Simulation summary

Calculations on Ga4BP5 [R3m, rhombohedral] (at p = 9 GPa) with PBEsol yield a mean atomic volume of 16.9 Å³/atom.
With HSE06, we obtain for ordered Cd0.5Hg0.5S [P2_1, monoclinic] a computed band-gap energy of 1.27 eV.